First-principles data

compound & system & functional & remark & result \\
\hline
CH2CHCH* on O-precovered Mo(110), 9.1 O nm⁻² & simulation cell of 1.75 nm² in the surface plane & r²SCAN+rVV10//rev-vdW-DF2 & the same calculation in rev-vdW-DF2 missed its lab check on clean surfaces & formation energy (against CH4(g) and H2(g)) 2.73 eV \\
CHOH on CH2CHCH2/Rh(111) at a precoverage of 3.0 CH2CHCH2/nm² & simulation cell of 1.01 nm² in the surface plane & RPBE//rev-vdW-DF2 & the same calculation in rev-vdW-DF2 missed its lab check on clean surfaces & formation energy (against CH4(g), H2O(g) and H2(g)) 2.29 eV; change in adsorption energy from the clean surface (positive if weaker) 0.38 eV \\
C(CHC)CCCHCHCH ring adsorbed on Ru(10-11) & - & rev-vdW-DF2 & this method missed its lab check & formation energy (against CH4(g) and H2(g)) 6.95 eV \\
H at an interstitial site in low-density amorphous InGaZnO4, ρ = 5.24 g cm⁻³ & mean across sites, E_F at CBM, reservoir ½H2 & DD-PBE0 & a learned potential made the glass; not checked against measurements; some of its traps are shallow in r2SCAN, and may ionise in a larger cell & formation energy (charge -1) -0.26 eV \\
CH2CHC adsorbed on Ni/Si-terminated NiSi(010) (axes b < a < c) & - & RPBE//rev-vdW-DF2 & the same calculation in rev-vdW-DF2 missed its lab check & formation energy (against CH4(g) and H2(g)) 3.46 eV \\
O-site N dopant in a-In2O3 & fourfold oxygen site, In–O bonds of 2.10, 2.18, 2.21 and 2.22 Å before substitution, ε_F at the CBM, ½N2 and ½O2 as references & DD-PBE0 & a learned potential made the glass; not checked against measurements, and a related check on crystals missed; a single hole may be bound too weakly; one site in one model & formation energy (charge 0) 4.69 eV \\
cyclo[CH2CH2CHCHCH] adsorbed on Si-terminated hexagonal MoSi2(10-11) & - & rev-vdW-DF2 & this method missed its lab check & formation energy (against CH4(g) and H2(g)) 4.26 eV \\
IrH(CO)3 adsorbed on the Ir(111) surface & - & RPBE//rev-vdW-DF2 & the same calculation in rev-vdW-DF2 missed its lab check & formation energy (against Ir(s), CH4(g), H2O(g) and H2(g)) 4.35 eV \\